{"compound": "rhombohedral V₉W₄ intermetallic", "space_group": "R3̄m", "system": "neutral vanadium vacancy (Vac(V)) (6-fold site), 52-atom cell, V-rich growth conditions", "method": "optPBE-vdW", "remark": "doubtful: it includes the strain energy of another functional's geometry", "formation energy [eV]": 1.89}
{"compound": "trigonal cesium gold sulfide (CsAu₃S₂)", "space_group": "P3̄m1", "system": "neutral cesium vacancy (V(Cs)), supercell size: 36 atoms, reference: pure elements", "method": "MACE-MPA-0 (machine-learned potential)", "formation energy [eV]": 3.00}
{"compound": "Hf2TaNbC4", "space_group": "R-3m", "system": "neutral Ta vacancy, 32-atom cell, from the pure elements", "method": "PBEsol", "formation energy [eV]": 7.21}
{"compound": "Ba5Rh2Au", "space_group": "Fmmm", "system": "neutral Rh vacancy (site 2 of 2), 32-atom cell, from the pure elements", "method": "PET-OMAD-S (machine-learned potential)", "formation energy [eV]": 0.57}
{"compound": "trigonal lithium tungsten fluoride (Li₂WF₆)", "space_group": "P3̄1m", "system": "neutral fluorine vacancy (V(F)), supercell size: 27 atoms, reference: pure elements", "method": "rVV10", "remark": "doubtful: it includes the strain energy of another functional's geometry", "formation energy [eV]": 5.98}
{"compound": "tetragonal titanium platinum phosphide (TiPt₅P)", "space_group": "P4/mmm", "system": "neutral antisite titanium on the phosphorus sublattice (Ti(P)), supercell size: 28 atoms, reference: pure elements", "method": "HSE06", "remark": "doubtful: it includes the strain energy of another functional's geometry", "formation energy [eV]": -0.69}
{"compound": "orthorhombic ordered YSc₂.₅Ga₀.₅N₄", "space_group": "C222", "system": "neutral nitrogen vacancy (V(N)) (next to 1 Ga, 4 Sc and 1 Y), supercell size: 32 atoms, reference: pure elements", "method": "HSE06", "remark": "doubtful: it includes the strain energy of another functional's geometry", "formation energy [eV]": 3.09}
{"compound": "Fr2AsP2", "space_group": "Fmmm", "system": "neutral P-on-As antisite, 30-atom cell, from the pure elements", "method": "HSE06", "remark": "doubtful: it includes the strain energy of another functional's geometry", "formation energy [eV]": -0.09}
{"compound": "rhombohedral copper indium telluride", "space_group": "R3m", "system": "neutral indium vacancy (V(In)), supercell size: 28 atoms, reference: pure elements", "method": "rev-vdW-DF2", "remark": "doubtful: it includes the strain energy of another functional's geometry", "formation energy [eV]": 0.67}
{"compound": "trigonal Al2 As6 B1 Ga3", "space_group": "P3m1", "system": "neutral arsenic vacancy (V(As)) (site 2 of 6), supercell size: 48 atoms, reference: pure elements", "method": "MACE-MPA-0 (machine-learned potential)", "formation energy [eV]": 3.10}
{"compound": "monoclinic Ba1 Br2 O6", "space_group": "C2/c", "system": "neutral oxygen vacancy (V(O)) (site 1 of 3), supercell size: 36 atoms, reference: pure elements", "method": "optB88-vdW", "remark": "doubtful: it includes the strain energy of another functional's geometry", "formation energy [eV]": 0.82}
{"compound": "Na2PdCl6", "system": "neutral Na-on-Pd antisite in a sheet, 36-atom cell, from the pure elements", "method": "TPSS", "remark": "doubtful: it includes the strain energy of another functional's geometry", "formation energy [eV]": 2.44}
{"compound": "tetragonal ordered Cd₀.₆Zn₀.₄S₀.₆Te₀.₄", "space_group": "I4̄m2", "system": "neutral zinc vacancy (V(Zn)), supercell size: 30 atoms, reference: pure elements", "method": "PET-MAD-S 1.6 (machine-learned potential)", "formation energy [eV]": 2.59}
{"compound": "triclinic As1 Sb2 Te3 Y6", "space_group": "P1̄", "system": "neutral tellurium vacancy (V(Te)) (site 2 of 2), supercell size: 36 atoms, reference: pure elements", "method": "PBEsol", "formation energy [eV]": 3.71}
{"compound": "trigonal Pt1 Se1 Te1", "space_group": "P3m1", "system": "neutral selenium vacancy (V(Se)) (site 4 of 5), supercell size: 45 atoms, reference: pure elements", "method": "optPBE-vdW", "remark": "doubtful: it includes the strain energy of another functional's geometry", "formation energy [eV]": 1.45}
{"compound": "Ba6In2O", "space_group": "P21/c", "system": "neutral N interstitial, 36-atom cell, from the pure elements", "method": "HSE06", "remark": "doubtful: it includes the strain energy of another functional's geometry", "formation energy [eV]": -1.74}
{"compound": "orthorhombic NbVW intermetallic", "space_group": "Imma", "system": "neutral tungsten vacancy (Vac(W)), supercell size: 36 atoms, reference: pure elements", "method": "r²SCAN+SOC", "remark": "doubtful: it includes the strain energy of another functional's geometry", "formation energy [eV]": 3.71}
{"compound": "In3Ga4AlAs8", "space_group": "Cm", "system": "neutral In vacancy (site 1 of 3), 32-atom cell, from the pure elements", "method": "r²SCAN+SOC", "remark": "doubtful: it includes the strain energy of another functional's geometry", "formation energy [eV]": 3.65}
{"compound": "hexagonal tantalum tungsten nitride (Ta₂WN₃)", "space_group": "P6̄m2", "system": "neutral nitrogen vacancy (V(N)) (next to 3 Ta and 3 W), supercell size: 24 atoms, reference: pure elements", "method": "PBEsol", "formation energy [eV]": 2.27}
{"compound": "orthorhombic Al1 B2 P3", "space_group": "Pmm2", "system": "neutral aluminum vacancy (V(Al)), supercell size: 48 atoms, reference: pure elements", "method": "PBEsol", "remark": "doubtful: the cell isn't fully relaxed", "formation energy [eV]": 1.67}
{"compound": "tetragonal As2 La1 O8 Sr1", "space_group": "I4̄", "system": "neutral strontium self-interstitial (Srᵢ), supercell size: 24 atoms, reference: pure elements", "method": "optB88-vdW", "remark": "doubtful: it includes the strain energy of another functional's geometry", "formation energy [eV]": -4.22}
{"compound": "tetragonal Ti₁₂PtIn₃ intermetallic", "space_group": "P4/mmm", "system": "neutral antisite platinum on the indium sublattice (Pt(In)) (site 2 of 2), supercell size: 32 atoms, reference: pure elements", "method": "HSE06", "remark": "doubtful: it includes the strain energy of another functional's geometry", "formation energy [eV]": -1.66}
{"compound": "triclinic ordered Cd₀.₇₅Hg₀.₂₅S", "space_group": "P1", "system": "neutral cadmium vacancy (V(Cd)) (site 4 of 6), supercell size: 32 atoms, reference: pure elements", "method": "PBEsol", "formation energy [eV]": 3.90}
{"compound": "cubic Ta₂NbRu intermetallic", "space_group": "Fm3̄m", "system": "neutral niobium vacancy (V(Nb)), supercell size: 32 atoms, reference: pure elements", "method": "r²SCAN+SOC", "formation energy [eV]": 1.76}